Relaxed structures from a DFT study of RuF5 adsorbed on Ru/Si-terminated CsCl-type RuSi(110) precovered with 10.3 F per nm²

They can include metastable forms and reference structures, such as a clean host or a free molecule. Learned potentials proposed many of the starting structures, and made any amorphous part.

A slab (F15Ru33Si32), relaxed in rev-vdW-DF2 with the first 32 atoms held:
80
Lattice="10.1525 0 0 -3.3842 9.5719 0 0 0 22.5" pbc="T T F"
Ru 0.846 1.196 6
Si 3.384 1.196 6
Ru 5.922 1.196 6
Si 8.46 1.196 6
Si 0 3.59 6
Ru 2.538 3.59 6
Si 5.076 3.59 6
Ru 7.614 3.59 6
Ru -0.846 5.982 6
Si 1.692 5.982 6
Ru 4.23 5.982 6
Si 6.768 5.982 6
Si -1.692 8.375 6
Ru 0.846 8.375 6
Si 3.384 8.375 6
Ru 5.922 8.375 6
Si 0 0 8.072
Ru 2.538 0 8.072
Si 5.076 0 8.072
Ru 7.614 0 8.072
Ru -0.846 2.393 8.072
Si 1.692 2.393 8.072
Ru 4.23 2.393 8.072
Si 6.768 2.393 8.072
Si -1.692 4.786 8.072
Ru 0.846 4.786 8.072
Si 3.384 4.786 8.072
Ru 5.922 4.786 8.072
Ru -2.538 7.179 8.072
Si 0 7.179 8.072
Ru 2.538 7.179 8.072
Si 5.076 7.179 8.072
Ru 5.938 1.186 9.998
Ru 2.542 3.572 10.017
Ru 7.641 3.581 10.004
Ru 0.846 8.326 9.992
Ru 5.934 8.435 10.045
Si 3.396 1.142 10.134
Ru 0.815 1.269 10.125
Ru -0.914 5.956 10.125
Ru 4.22 6.058 10.089
Si 8.405 1.215 10.204
Si -0.004 3.584 10.215
Si 5.04 3.582 10.201
Si 6.737 5.944 10.192
Si -1.655 8.275 10.212
Si 3.367 8.437 10.155
Si 1.684 5.95 10.294
Si -3.245 9.534 11.98
Ru -0.767 9.504 12.03
Ru 4.338 2.286 12.106
Ru 5.995 4.641 12.069
Ru 0.936 4.681 12.128
Ru 2.32 7.318 12.139
Ru 9.156 2.441 12.202
Si -1.627 4.754 12.168
Si 4.902 7.019 12.232
Ru 7.409 7.197 12.151
Ru 4.226 9.531 12.184
Si 1.891 2.351 12.374
Si 5.109 0.055 12.835
Si 6.692 2.237 12.808
F -1.865 5.595 13.61
F 4.151 6.734 13.687
F 1.522 1.635 13.943
Ru 9.697 0.575 14.123
Si 0.995 6.959 14.094
F 6.805 8.103 14.05
Si 4.152 3.4 14.213
F -0.397 7.776 14.22
F -0.87 2.509 14.289
F 2.846 4.35 14.345
F 5.346 4.557 14.312
F 0.506 5.39 14.265
F 4.505 9.425 14.304
F 6.769 2.35 14.421
F 5.056 0.074 14.461
F 1.808 7.146 15.438
F 4.207 2.636 15.598
F 0.129 0.423 15.895

A slab (F15Ru33Si32, net moment 0.7 μB), relaxed in rev-vdW-DF2 with the first 32 atoms held:
80
Lattice="10.1525 0 0 -3.3842 9.5719 0 0 0 22.5" pbc="T T F"
Ru 0.846 1.196 6
Si 3.384 1.196 6
Ru 5.922 1.196 6
Si 8.46 1.196 6
Si 0 3.59 6
Ru 2.538 3.59 6
Si 5.076 3.59 6
Ru 7.614 3.59 6
Ru -0.846 5.982 6
Si 1.692 5.982 6
Ru 4.23 5.982 6
Si 6.768 5.982 6
Si -1.692 8.375 6
Ru 0.846 8.375 6
Si 3.384 8.375 6
Ru 5.922 8.375 6
Si 0 0 8.072
Ru 2.538 0 8.072
Si 5.076 0 8.072
Ru 7.614 0 8.072
Ru -0.846 2.393 8.072
Si 1.692 2.393 8.072
Ru 4.23 2.393 8.072
Si 6.768 2.393 8.072
Si -1.692 4.786 8.072
Ru 0.846 4.786 8.072
Si 3.384 4.786 8.072
Ru 5.922 4.786 8.072
Ru -2.538 7.179 8.072
Si 0 7.179 8.072
Ru 2.538 7.179 8.072
Si 5.076 7.179 8.072
Ru 5.941 1.175 9.981
Ru 7.643 3.581 9.987
Ru -0.851 5.963 10.001
Ru 4.224 5.978 10.047
Ru 0.867 8.387 10.002
Ru 0.778 1.192 10.083
Ru 2.544 3.598 10.057
Si 1.62 6.038 10.121
Si -1.645 8.341 10.112
Ru 5.903 8.445 10.085
Si 3.374 1.241 10.174
Si 8.407 1.239 10.232
Si 5.123 3.557 10.157
Si 6.724 5.979 10.169
Si 0.009 3.557 10.256
Si 3.417 8.383 10.255
Ru 0.873 4.869 12.012
Ru 2.497 7.118 12.014
Ru 4.388 2.267 12.067
Ru 6.077 4.698 12.064
Ru -2.502 7.135 12.087
Ru -0.791 9.54 12.086
Ru 7.419 0.144 12.205
Ru 9.138 2.516 12.212
Si 3.581 4.633 12.203
Si -3.283 9.499 12.225
Si 6.724 2.459 12.675
Si -1.565 4.968 12.698
Si 1.557 9.372 12.695
F 1.456 2.97 13.515
F 4.43 7.21 13.52
F 0.643 6.707 13.649
Si -0.745 7.698 13.579
Si 2.284 1.562 13.747
Si 6.038 6.9 13.746
F 3.322 4.812 13.814
F 7.454 0.151 14.298
F 9.133 2.499 14.304
F 6.517 2.602 14.281
F -1.398 4.963 14.324
F 1.624 9.199 14.319
Ru 9.351 0.569 14.407
F 3.552 2.098 14.593
F 5.952 5.527 14.592
F 1.267 1.002 14.939
F 6.227 8.045 14.937
F -0.982 7.865 15.145
F 9.356 0.561 16.286

A slab (F15Ru33Si32), relaxed in rev-vdW-DF2 with the first 32 atoms held:
80
Lattice="10.1525 0 0 -3.3842 9.5719 0 0 0 22.5" pbc="T T F"
Ru 0.846 1.196 6
Si 3.384 1.196 6
Ru 5.922 1.196 6
Si 8.46 1.196 6
Si 0 3.59 6
Ru 2.538 3.59 6
Si 5.076 3.59 6
Ru 7.614 3.59 6
Ru -0.846 5.982 6
Si 1.692 5.982 6
Ru 4.23 5.982 6
Si 6.768 5.982 6
Si -1.692 8.375 6
Ru 0.846 8.375 6
Si 3.384 8.375 6
Ru 5.922 8.375 6
Si 0 0 8.072
Ru 2.538 0 8.072
Si 5.076 0 8.072
Ru 7.614 0 8.072
Ru -0.846 2.393 8.072
Si 1.692 2.393 8.072
Ru 4.23 2.393 8.072
Si 6.768 2.393 8.072
Si -1.692 4.786 8.072
Ru 0.846 4.786 8.072
Si 3.384 4.786 8.072
Ru 5.922 4.786 8.072
Ru -2.538 7.179 8.072
Si 0 7.179 8.072
Ru 2.538 7.179 8.072
Si 5.076 7.179 8.072
Ru 5.953 1.216 10.021
Ru 2.536 3.569 10.022
Ru 7.664 3.62 10.048
Ru 0.856 8.357 9.994
Ru 5.915 8.441 10.022
Ru 0.837 1.244 10.11
Ru -0.883 5.988 10.1
Ru 4.22 6.039 10.088
Si 6.724 5.951 10.147
Si 3.401 1.142 10.168
Si 8.412 1.212 10.187
Si 0.015 3.571 10.177
Si 5.018 3.551 10.244
Si -1.663 8.28 10.182
Si 3.37 8.423 10.164
Si 1.685 5.953 10.265
Si -3.29 9.489 11.975
Ru -0.83 9.452 12.034
Ru 4.276 2.217 12.119
Ru 5.901 4.645 12.129
Si -1.506 4.695 12.094
Ru 0.943 4.683 12.112
Ru 7.362 7.175 12.081
Ru 2.355 7.269 12.128
Ru 9.234 2.377 12.174
Ru 4.231 9.541 12.175
Si 1.744 2.296 12.312
Si 4.864 6.918 12.347
Si 6.719 2.282 12.683
Si 1.74 9.541 12.695
F 8.055 5.285 13.55
F 1.559 1.613 13.921
F 4.241 6.943 13.889
Si 4.43 4.289 14.008
F 2.874 4.784 14.001
Si 0.911 7.003 14.013
F -0.502 7.828 14.012
Ru 9.703 0.57 14.126
F 6.826 8.105 14.06
F 0.369 5.457 14.23
F 4.984 0.145 14.313
F 6.717 2.473 14.296
F 9.264 2.503 14.278
F 4.082 2.699 14.348
F 4.483 9.515 14.311
F 5.062 4.791 15.374
F 1.605 7.255 15.414
F 0.143 0.454 15.899

A slab (F15Ru33Si32), relaxed in rev-vdW-DF2 with the first 32 atoms held:
80
Lattice="10.1525 0 0 -3.3842 9.5719 0 0 0 22.5" pbc="T T F"
Ru 0.846 1.196 6
Si 3.384 1.196 6
Ru 5.922 1.196 6
Si 8.46 1.196 6
Si 0 3.59 6
Ru 2.538 3.59 6
Si 5.076 3.59 6
Ru 7.614 3.59 6
Ru -0.846 5.982 6
Si 1.692 5.982 6
Ru 4.23 5.982 6
Si 6.768 5.982 6
Si -1.692 8.375 6
Ru 0.846 8.375 6
Si 3.384 8.375 6
Ru 5.922 8.375 6
Si 0 0 8.072
Ru 2.538 0 8.072
Si 5.076 0 8.072
Ru 7.614 0 8.072
Ru -0.846 2.393 8.072
Si 1.692 2.393 8.072
Ru 4.23 2.393 8.072
Si 6.768 2.393 8.072
Si -1.692 4.786 8.072
Ru 0.846 4.786 8.072
Si 3.384 4.786 8.072
Ru 5.922 4.786 8.072
Ru -2.538 7.179 8.072
Si 0 7.179 8.072
Ru 2.538 7.179 8.072
Si 5.076 7.179 8.072
Ru 0.841 1.174 10.005
Ru 2.536 3.592 10.005
Ru 7.606 3.581 10.02
Ru -0.857 5.979 9.962
Ru 5.96 8.358 10.042
Ru 0.81 8.468 10.045
Ru 5.882 1.181 10.096
Ru 4.245 5.94 10.087
Si 1.622 5.998 10.133
Si 3.405 8.275 10.139
Si 3.324 1.233 10.206
Si 8.399 1.187 10.233
Si -0.026 3.542 10.16
Si 5.067 3.502 10.225
Si -1.661 8.364 10.195
Si 6.734 5.99 10.274
Ru 0.834 4.772 12.007
Ru 2.33 7.216 12.004
Ru -0.802 2.296 12.082
Ru 5.989 4.621 12.072
Ru 4.239 9.444 12.09
Si 5.139 0.027 12.195
Ru 2.414 0.104 12.176
Ru 3.964 2.529 12.219
Ru -2.305 7.063 12.164
Si 3.403 4.924 12.26
Si -1.642 4.713 12.525
Si 6.766 9.308 12.464
Si 1.566 2.512 12.582
Si 0.036 7.155 13.101
F 6.493 2.839 13.531
Si 7.309 1.434 13.812
F 3.284 5.519 13.796
F 4.919 7.64 13.832
F 0.425 5.786 14.038
F 8.47 4.39 14.122
Si 6.401 6.904 14.056
F 6.589 9.553 14.084
F 2.197 0.365 14.25
F 1.293 2.752 14.171
Ru 4.117 0.609 14.321
F 4.062 2.573 14.339
F 5.833 5.358 14.255
F 0.532 8.079 14.481
F 6.187 0.792 14.876
F 8.421 1.874 14.864
F 6.829 7.257 15.541
F 4.087 0.42 16.19

A slab (F10Ru32Si32), relaxed in rev-vdW-DF2 with the first 32 atoms held:
74
Lattice="10.1525 0 0 -3.3842 9.5719 0 0 0 22.5" pbc="T T F"
Ru 0.846 1.196 6
Si 3.384 1.196 6
Ru 5.922 1.196 6
Si 8.46 1.196 6
Si 0 3.59 6
Ru 2.538 3.59 6
Si 5.076 3.59 6
Ru 7.614 3.59 6
Ru -0.846 5.982 6
Si 1.692 5.982 6
Ru 4.23 5.982 6
Si 6.768 5.982 6
Si -1.692 8.375 6
Ru 0.846 8.375 6
Si 3.384 8.375 6
Ru 5.922 8.375 6
Si 0 0 8.072
Ru 2.538 0 8.072
Si 5.076 0 8.072
Ru 7.614 0 8.072
Ru -0.846 2.393 8.072
Si 1.692 2.393 8.072
Ru 4.23 2.393 8.072
Si 6.768 2.393 8.072
Si -1.692 4.786 8.072
Ru 0.846 4.786 8.072
Si 3.384 4.786 8.072
Ru 5.922 4.786 8.072
Ru -2.538 7.179 8.072
Si 0 7.179 8.072
Ru 2.538 7.179 8.072
Si 5.076 7.179 8.072
Ru 5.916 1.176 9.97
Ru 7.634 3.604 9.975
Ru -0.871 5.974 10.018
Ru 0.849 8.402 10.019
Ru 0.833 1.177 10.051
Ru 2.556 3.599 10.061
Si 5.101 3.573 10.119
Ru 4.232 5.971 10.051
Ru 5.936 8.402 10.055
Si 3.368 1.228 10.233
Si 8.39 1.253 10.209
Si 0.031 3.564 10.19
Si 1.623 6.035 10.158
Si 6.735 5.991 10.232
Si -1.661 8.352 10.152
Si 3.42 8.358 10.191
Ru 0.811 4.841 12.007
Ru 2.503 7.177 12.007
Si 10.083 0.048 12.098
Ru 7.479 0.072 12.08
Ru 4.423 2.319 12.132
Ru 9.23 2.488 12.085
Ru 6.043 4.641 12.129
Ru -2.502 7.186 12.176
Ru -0.834 9.524 12.172
Si 3.593 4.626 12.427
Si -1.637 4.936 12.698
Si 1.573 9.452 12.689
Si 6.837 2.378 12.849
Si 2.598 1.805 13.618
Si 5.913 6.518 13.621
F 0.654 6.706 13.638
F 1.233 2.747 13.695
F 4.551 7.467 13.691
Si -0.739 7.697 13.66
F 3.113 4.933 13.982
F -1.359 4.728 14.302
F 1.86 9.254 14.294
F 7.005 2.251 14.46
F 2.939 1.688 15.171
F 6.147 6.26 15.178
F -0.91 7.823 15.238
